Calculated properties

## R-3m Bi2Te3(0001) on Fd-3m Si(100), fit 4
r2SCAN+rVV10 results
work of separation W_sep: 0.611 J m-2
closest atomic contact across the interface: 2.64 Å
interface dipole Δ: -0.220 eV

## a-Hf0.6La0.4O1.8/GaN heterojunction
r2SCAN with hybrid band edges results
remark: a learned potential made the glass; this method failed a lab check: barrier for electrons
conduction band offset (Hf0.6La0.4O1.8 relative to GaN): 1.73 eV

## Mg(0001)/BaNb4O6(001) stack
r2SCAN+rVV10 results
work of separation W_sep: 1.13 J m-2
closest atomic contact across the interface: 2.02 Å
work function difference (Mg minus BaNb4O6): 0.684 eV

## hexagonal GaN(11-20)/InGa3N4(010) [wurtzite (11-20)] stack
r2SCAN+rVV10 results
work of separation W_sep: 3.92 J m-2
closest atomic contact across the interface: 1.93 Å
interface dipole Δ: 0.214 eV

## LaGaBi2 (P6/mmm), (11-21) surface
r2SCAN+rVV10 results
specific surface energy: 0.88 J m-2

## GaPO4(10-12) grown on Ca4Bi2O(001)
r2SCAN+rVV10 with HSE06 band edges results
valence band offset (GaPO4 relative to Ca4Bi2O): -4.54 eV
conduction band offset (GaPO4 relative to Ca4Bi2O): 1.25 eV

## monolayer MoS2 on Pt(111)
r2SCAN+rVV10 results
unrelaxed interfacial cleavage energy: 1.10 J m-2
interlayer spacing at the contact: 2.39 Å
WF of the contact: 5.85 eV
E_vac(with sheet) − E_vac(without sheet): -0.760 eV

## Si(100)/CaMoO4(001) stack
r2SCAN+rVV10 results
work of separation W_sep: 1.44 J m-2
closest atomic contact across the interface: 1.66 Å
interface dipole Δ: 0.345 eV

## PtO2(110)/Cu2CdSnTe4(001) stack
r2SCAN+rVV10 results
work of separation W_sep: 1.51 J m-2
closest atomic contact across the interface: 1.94 Å
interface dipole Δ: 2.45 eV

## Na(100)/NbRu(101) stack
r2SCAN+rVV10 results
work of separation W_sep: 1.40 J m-2
closest atomic contact across the interface: 2.79 Å
work function difference (Na minus NbRu): -1.81 eV

## SrSn2As2(0001)/BaMoO3(111) stack
r2SCAN+rVV10 results
work of separation W_sep: 1.49 J m-2
closest atomic contact across the interface: 2.50 Å
work function difference (SrSn2As2 minus BaMoO3): -0.173 eV

## P-3m1 BaMg2Sb2(10-11) on P63/mmc MoSe2(0001), fit 2
r2SCAN+rVV10 with HSE06 band edges results
valence band offset (BaMg2Sb2 relative to MoSe2): 1.13 eV
conduction band offset (BaMg2Sb2 relative to MoSe2): 0.896 eV

## NiSi2 on SiGe(110)
r2SCAN with HSE06 band edges results
E_c − E_F at the interface: 0.629 eV
E_F − E_v at the interface: 0.406 eV

## ScPO4(100) grown on Ca3AsN(110)
r2SCAN+rVV10 with HSE06 band edges results
valence band offset (ScPO4 relative to Ca3AsN): -5.47 eV
conduction band offset (ScPO4 relative to Ca3AsN): -0.388 eV

## LiCl(100)/Si2CN4(100) stack
r2SCAN+rVV10 results
work of separation W_sep: 0.430 J m-2
closest atomic contact across the interface: 1.94 Å
interface dipole Δ: -1.14 eV

## Cr(110) on Ga2O3(100) (β-gallia structure)
r2SCAN+rVV10 results
remark: this method failed a lab check: a work of adhesion's change between two substrates
work of separation W_sep: 1.34 J m-2
adhesion work (no more than twice the surface energy of the metal): 1.34 J m-2
contact angle θ: 125 °